Computed values

MS0 gives a Sr-for-Rb substitution (SrRb) (5-fold site) in Rb2SiS3 (No. 12) (1/12 substitution) (remark: doubtful: it includes the strain energy of another functional's geometry) a substitutional energy of 0.8 eV.
PBEsol predicts that a Sb-for-Nb substitution (SbNb) in M-fergusonite NbLuO4 (1/4 substitution) has a substitutional energy of 4.9 eV.
r2SCAN+rVV10 gives a Cd-for-Mg substitution (CdMg) in Cu2MgCa2 (No. 164) (1/6 substitution) a substitutional energy of -0.1 eV.
r²SCAN predicts that an Ag-for-Zn substitution (AgZn) in ZnHgSe2 (No. 122) (1/8 substitution) has a substitutional energy of 2.0 eV.
HSE06 predicts that a B-for-C substitution (B_C) (next to 6 V) in TaVCSi (No. 164) (1/8 substitution) has a substitutional energy of 0.0 eV.
PBEsol gives a W-for-Cr substitution (WCr) in Cr2Mo (No. 227) (1/16 substitution) a substitutional energy of 0.6 eV.
PET-OMat-S (machine-learned potential) gives Zn substituting for Cu in Pd4Cu (I4/mmm) (1 in 5) a substitutional energy of -1.1 eV.
PBEsol gives a Ga-for-Si substitution (GaSi) (3-fold site) in PtLaSi2 (No. 15) (1/16 substitution) a substitutional energy of 0.3 eV.
PBEsol gives a Cu-for-Ag substitution (CuAg) (site 2 of 2) in SnAg2BaS3Se (No. 1) (1/8 substitution) a substitutional energy of 0.0 eV.
r²SCAN predicts that a Mg-for-Al substitution (MgAl) in L21 AlRu2Nb (1/8 substitution) has a substitutional energy of 1.7 eV.
SCAN+rVV10 predicts that a Si-for-Bi substitution (SiBi) (site 2 of 2) in Bi2PdSrO6 (No. 146) (1/8 substitution) (remark: doubtful: it includes the strain energy of another functional's geometry) has a substitutional energy of -3.1 eV.
PBEsol predicts that an I-for-Te substitution (ITe) in rock salt SnTe (1/16 substitution) (remark: doubtful) has a substitutional energy of 0.3 eV.
optB88-vdW gives Ta substituting for W in W (Im-3m) (1 in 32) (remark: doubtful: it includes the strain energy of another functional's geometry) a substitutional energy of -0.5 eV.
LAK predicts that an Ag-for-Cu substitution (AgCu) in CuCo2Nb (No. 225) (1/8 substitution) (remark: doubtful: it includes the strain energy of another functional's geometry) has a substitutional energy of 1.3 eV.
PBEsol predicts that a Cl-for-O substitution (ClO) in LiNO3 (No. 15) (1/18 substitution) (remark: doubtful: it relaxed to a cell whose proportions differ from the given one's by over 8%) has a substitutional energy of 2.5 eV.
PBEsol gives a Rh-for-Co substitution (RhCo) in PtCo4Ti (No. 216) (1/16 substitution) a substitutional energy of 0.3 eV.
r²SCAN gives a N-for-O substitution (NO) (next to 2 Ta) in Nb4TaSr2O9 (No. 123) (1/18 substitution) a substitutional energy of 2.4 eV.
PBEsol gives an Au-for-Zn substitution (AuZn) in ZnNiIrBa (No. 160) (1/8 substitution) a substitutional energy of 0.3 eV.
HSE06 predicts that an Al-for-Zn substitution (AlZn) in ZnHg2CdS4 (No. 160) (1/4 substitution) (remark: doubtful: it includes the strain energy of another functional's geometry) has a substitutional energy of 0.2 eV.
PET-OMat-S (machine-learned potential) predicts that a Sn-for-Ta substitution (SnTa) in L12 Rh3Ta (No. 221) (1/8 substitution) has a substitutional energy of 1.2 eV.
r2SCAN+D3(BJ) gives an Al-for-Ru substitution (AlRu) in L12 Ru3Nb (1/24 substitution) (remark: doubtful) a substitutional energy of -1.1 eV.
PET-MAD-S 1.6 (machine-learned potential) predicts that a Sn-for-Sb substitution (SnSb) (next to 1 Ga and 3 In) in Ga6In2As5Sb3 (No. 156) (1/9 substitution) has a substitutional energy of 0.7 eV.
r2SCAN+SOC predicts that a Li-for-Ge substitution (LiGe) in orthorhombic Cu2GeSe3 (1/5 substitution) (remark: doubtful: it includes the strain energy of another functional's geometry) has a substitutional energy of -1.2 eV.
SevenNet-l3i5 (machine-learned potential) gives Lu substituting for Y in Y2Pt9Sb (P4/mmm) (1 in 4) a substitutional energy of -0.3 eV.